Simulation summary

Formula, Symmetry, Theory, Mean distance from the S site to its 3 nearest neighbours [Å]
Hf3SnS8, "P2, No. 3", DFT (r2SCAN), 2.546
Hf2TiS6, "C2/m, No. 12", r²SCAN+rVV10, 2.503